| Crystal | Space group | System | Functional | Remark | Step formation energy per period [meV] | Step formation energy per length [meV/Å] |
|---|---|---|---|---|---|---|
| W (wolfram) | No. 229 | step edge parallel to [010] between (100) terraces, no reconstruction, monolayer-high, from the (901) vicinal surface with 14.2 Å wide terraces | PBEsol | the same calculation in r2SCAN+rVV10 missed its lab check; not converged with the slab's thickness or the k-mesh; the unreconstructed terrace may be unstable against steps | -61 | -19.4 |
| Pt (platinum) | No. 225 | step edge parallel to [011] between (100) terraces, no reconstruction, monolayer-high, from the (7 1̄ 1) vicinal surface with 9.7 Å wide terraces | PBEsol | the same calculation in r2SCAN+rVV10 missed its lab check; not converged with the slab's thickness or the k-mesh | 38 | 13.8 |